Computed values

| compound | system | functional | remark | result |
|---|---|---|---|---|
| gaseous BMe(OiPr) | name: isopropoxo(methyl)boron | binary-encounter-Bethe (BEB) theory on G0W0 levels//ωB97X-D3(BJ) | not checked against measurements | total electron impact ionisation cross-section at 8 eV 0.0811 Å²; total electron impact ionisation cross-section at 10 eV 0.366 Å²; total electron impact ionisation cross-section at 12 eV 0.644 Å²; total electron impact ionisation cross-section at 15 eV 1.86 Å²; total electron impact ionisation cross-section at 20 eV 5.27 Å²; total electron impact ionisation cross-section at 30 eV 10.3 Å² |
| gaseous Bi(NMe2)3 | name: tris(dimethylamido)bismuth | binary-encounter-Bethe (BEB) theory on Hartree-Fock orbitals with an ωB97M-V threshold | not checked against measurements | total electron impact ionisation cross-section at 8 eV 0.137 Å²; total electron impact ionisation cross-section at 10 eV 0.826 Å²; total electron impact ionisation cross-section at 12 eV 2.01 Å²; total electron impact ionisation cross-section at 15 eV 4.45 Å² |
| gaseous Hf(OtBu)2 | name: bis(tert-butoxo)hafnium | binary-encounter-Bethe (BEB) theory on G0W0 levels//ωB97X-D3(BJ) | not checked against measurements | total electron impact ionisation cross-section at 8 eV 1.04 Å²; total electron impact ionisation cross-section at 10 eV 2.10 Å²; total electron impact ionisation cross-section at 12 eV 3.40 Å²; total electron impact ionisation cross-section at 15 eV 6.59 Å²; total electron impact ionisation cross-section at 20 eV 13.6 Å²; total electron impact ionisation cross-section at 30 eV 23.4 Å² |
| gaseous Ir(allyl) | name: (allyl)iridium | binary-encounter-Bethe (BEB) theory on G0W0 levels//ωB97X-D3(BJ) | not checked against measurements | total electron impact ionisation cross-section at 8 eV 0.502 Å²; total electron impact ionisation cross-section at 10 eV 1.95 Å²; total electron impact ionisation cross-section at 12 eV 3.62 Å²; total electron impact ionisation cross-section at 15 eV 6.11 Å²; total electron impact ionisation cross-section at 20 eV 9.87 Å²; total electron impact ionisation cross-section at 30 eV 14.6 Å² |
| gaseous GaMe(OSiH3) | name: methyl(siloxo)gallium | binary-encounter-Bethe (BEB) theory on G0W0 levels//ωB97X-D3(BJ) | not checked against measurements | total electron impact ionisation cross-section at 8 eV 0.00199 Å²; total electron impact ionisation cross-section at 10 eV 0.228 Å²; total electron impact ionisation cross-section at 12 eV 0.625 Å²; total electron impact ionisation cross-section at 15 eV 1.97 Å²; total electron impact ionisation cross-section at 20 eV 4.84 Å²; total electron impact ionisation cross-section at 30 eV 8.68 Å² |
| gaseous Y(iPr-fmd) | name: (N,N'-diisopropylformamidinato)yttrium | binary-encounter-Bethe (BEB) theory on G0W0 levels//ωB97X-D3(BJ) | not checked against measurements | total electron impact ionisation cross-section at 8 eV 3.36 Å²; total electron impact ionisation cross-section at 10 eV 5.19 Å²; total electron impact ionisation cross-section at 12 eV 6.75 Å²; total electron impact ionisation cross-section at 15 eV 9.93 Å²; total electron impact ionisation cross-section at 20 eV 16.0 Å²; total electron impact ionisation cross-section at 30 eV 24.2 Å² |
| gaseous MgCl(NEtMe) | name: chloro(ethylmethylamido)magnesium | binary-encounter-Bethe (BEB) theory on G0W0 levels//ωB97X-D3(BJ) | not checked against measurements | total electron impact ionisation cross-section at 8 eV 0.00335 Å²; total electron impact ionisation cross-section at 10 eV 0.408 Å²; total electron impact ionisation cross-section at 12 eV 1.06 Å²; total electron impact ionisation cross-section at 15 eV 3.17 Å²; total electron impact ionisation cross-section at 20 eV 7.26 Å²; total electron impact ionisation cross-section at 30 eV 12.9 Å² |
| gaseous HfCl(NH2)2 | name: diamidochlorohafnium | binary-encounter-Bethe (BEB) theory on G0W0 levels//ωB97X-D3(BJ) | not checked against measurements | total electron impact ionisation cross-section at 8 eV 0.337 Å²; total electron impact ionisation cross-section at 10 eV 0.753 Å²; total electron impact ionisation cross-section at 12 eV 1.61 Å²; total electron impact ionisation cross-section at 15 eV 3.69 Å²; total electron impact ionisation cross-section at 20 eV 6.95 Å²; total electron impact ionisation cross-section at 30 eV 11.0 Å² |
| gaseous In(NMe2)2 | name: bis(dimethylamido)indium | binary-encounter-Bethe (BEB) theory on G0W0 levels//ωB97X-D3(BJ) | not checked against measurements | total electron impact ionisation cross-section at 8 eV 0.132 Å²; total electron impact ionisation cross-section at 10 eV 1.12 Å²; total electron impact ionisation cross-section at 12 eV 2.24 Å²; total electron impact ionisation cross-section at 15 eV 4.49 Å²; total electron impact ionisation cross-section at 20 eV 9.29 Å²; total electron impact ionisation cross-section at 30 eV 16.1 Å² |
| gaseous Ir(OMe) | name: methoxoiridium | binary-encounter-Bethe (BEB) theory on G0W0 levels//ωB97X-D3(BJ) | not checked against measurements | total electron impact ionisation cross-section at 8 eV 0.0108 Å²; total electron impact ionisation cross-section at 10 eV 0.592 Å²; total electron impact ionisation cross-section at 12 eV 1.65 Å²; total electron impact ionisation cross-section at 15 eV 3.39 Å²; total electron impact ionisation cross-section at 20 eV 6.11 Å²; total electron impact ionisation cross-section at 30 eV 9.58 Å² |
| gaseous Co(OMe) | name: methoxocobalt | binary-encounter-Bethe (BEB) theory on Hartree-Fock orbitals with an ωB97M-V threshold | not checked against measurements; its ionization threshold is unsure; a ground state's spin is unsure; spin-contaminated | total electron impact ionisation cross-section at 8 eV 0.0461 Å²; total electron impact ionisation cross-section at 10 eV 0.509 Å²; total electron impact ionisation cross-section at 12 eV 1.04 Å²; total electron impact ionisation cross-section at 15 eV 1.95 Å² |
| gaseous SnHEt2 | name: diethylhydridotin | binary-encounter-Bethe (BEB) theory on G0W0 levels//ωB97X-D3(BJ) | not checked against measurements | total electron impact ionisation cross-section at 8 eV 0.0744 Å²; total electron impact ionisation cross-section at 10 eV 0.530 Å²; total electron impact ionisation cross-section at 12 eV 1.45 Å²; total electron impact ionisation cross-section at 15 eV 3.48 Å²; total electron impact ionisation cross-section at 20 eV 7.67 Å²; total electron impact ionisation cross-section at 30 eV 13.2 Å² |
| gaseous Hf(OH)3 | name: trihydroxohafnium | binary-encounter-Bethe (BEB) theory on G0W0 levels//ωB97X-D3(BJ) | not checked against measurements | total electron impact ionisation cross-section at 8 eV 0.377 Å²; total electron impact ionisation cross-section at 10 eV 0.813 Å²; total electron impact ionisation cross-section at 12 eV 1.21 Å²; total electron impact ionisation cross-section at 15 eV 2.68 Å²; total electron impact ionisation cross-section at 20 eV 4.95 Å²; total electron impact ionisation cross-section at 30 eV 7.98 Å² |
| gaseous CH2NHMe | name: methylaminomethyl radical | binary-encounter-Bethe (BEB) theory on G0W0 levels//ωB97X-D3(BJ) | not checked against measurements | total electron impact ionisation cross-section at 8 eV 0.195 Å²; total electron impact ionisation cross-section at 10 eV 0.482 Å²; total electron impact ionisation cross-section at 12 eV 0.824 Å²; total electron impact ionisation cross-section at 15 eV 1.53 Å²; total electron impact ionisation cross-section at 20 eV 3.29 Å²; total electron impact ionisation cross-section at 30 eV 6.00 Å² |
| gaseous Ga(NEtMe)3 | name: tris(ethylmethylamido)gallium | binary-encounter-Bethe (BEB) theory on G0W0 levels//ωB97X-D3(BJ) | not checked against measurements | total electron impact ionisation cross-section at 8 eV 0.0542 Å²; total electron impact ionisation cross-section at 10 eV 1.02 Å²; total electron impact ionisation cross-section at 12 eV 2.22 Å²; total electron impact ionisation cross-section at 15 eV 5.81 Å²; total electron impact ionisation cross-section at 20 eV 14.1 Å²; total electron impact ionisation cross-section at 30 eV 26.1 Å² |
| gaseous W(CO)5(PMe3) | name: pentacarbonyl(trimethylphosphine)tungsten | binary-encounter-Bethe (BEB) theory on G0W0 levels//ωB97X-D3(BJ) | not checked against measurements | total electron impact ionisation cross-section at 8 eV 0.299 Å²; total electron impact ionisation cross-section at 10 eV 1.62 Å²; total electron impact ionisation cross-section at 12 eV 3.04 Å²; total electron impact ionisation cross-section at 15 eV 5.50 Å²; total electron impact ionisation cross-section at 20 eV 12.7 Å²; total electron impact ionisation cross-section at 30 eV 23.5 Å² |
| gaseous InMe(NEt2) | name: (diethylamido)(methyl)indium | binary-encounter-Bethe (BEB) theory on G0W0 levels//ωB97X-D3(BJ) | not checked against measurements | total electron impact ionisation cross-section at 8 eV 0.184 Å²; total electron impact ionisation cross-section at 10 eV 0.966 Å²; total electron impact ionisation cross-section at 12 eV 1.90 Å²; total electron impact ionisation cross-section at 15 eV 4.33 Å²; total electron impact ionisation cross-section at 20 eV 9.30 Å²; total electron impact ionisation cross-section at 30 eV 16.3 Å² |
| gaseous Zr(NMe2) | name: (dimethylamido)zirconium | binary-encounter-Bethe (BEB) theory on G0W0 levels//ωB97X-D3(BJ) | not checked against measurements; a ground state's spin is unsure | total electron impact ionisation cross-section at 8 eV 1.92 Å²; total electron impact ionisation cross-section at 10 eV 3.67 Å²; total electron impact ionisation cross-section at 12 eV 5.19 Å²; total electron impact ionisation cross-section at 15 eV 7.15 Å²; total electron impact ionisation cross-section at 20 eV 10.2 Å²; total electron impact ionisation cross-section at 30 eV 13.7 Å² |
| gaseous FeH(CO)2 | name: dicarbonylhydridoiron | binary-encounter-Bethe (BEB) theory on G0W0 levels//ωB97X-D3(BJ) | not checked against measurements; a ground state's spin is unsure | total electron impact ionisation cross-section at 8 eV 0.0219 Å²; total electron impact ionisation cross-section at 10 eV 0.328 Å²; total electron impact ionisation cross-section at 12 eV 0.858 Å²; total electron impact ionisation cross-section at 15 eV 1.65 Å²; total electron impact ionisation cross-section at 20 eV 3.32 Å²; total electron impact ionisation cross-section at 30 eV 6.33 Å² |
| gaseous Sb(OMe)2 | name: dimethoxoantimony | binary-encounter-Bethe (BEB) theory on G0W0 levels//ωB97X-D3(BJ) | not checked against measurements | total electron impact ionisation cross-section at 8 eV 0.0317 Å²; total electron impact ionisation cross-section at 10 eV 0.345 Å²; total electron impact ionisation cross-section at 12 eV 1.02 Å²; total electron impact ionisation cross-section at 15 eV 2.45 Å²; total electron impact ionisation cross-section at 20 eV 5.50 Å²; total electron impact ionisation cross-section at 30 eV 9.86 Å² |
| gaseous InH2(OH2) | name: aquadihydridoindium | binary-encounter-Bethe (BEB) theory on G0W0 levels//ωB97X-D3(BJ) | not checked against measurements | total electron impact ionisation cross-section at 8 eV 0.229 Å²; total electron impact ionisation cross-section at 10 eV 0.693 Å²; total electron impact ionisation cross-section at 12 eV 1.38 Å²; total electron impact ionisation cross-section at 15 eV 2.45 Å²; total electron impact ionisation cross-section at 20 eV 4.03 Å²; total electron impact ionisation cross-section at 30 eV 6.19 Å² |
| gaseous MoCp2(OH)2 | name: bis(cyclopentadienyl)dihydroxomolybdenum | binary-encounter-Bethe (BEB) theory on G0W0 levels//ωB97X-D3(BJ) | not checked against measurements | total electron impact ionisation cross-section at 8 eV 0.402 Å²; total electron impact ionisation cross-section at 10 eV 1.58 Å²; total electron impact ionisation cross-section at 12 eV 3.57 Å²; total electron impact ionisation cross-section at 15 eV 7.45 Å²; total electron impact ionisation cross-section at 20 eV 14.8 Å²; total electron impact ionisation cross-section at 30 eV 25.2 Å² |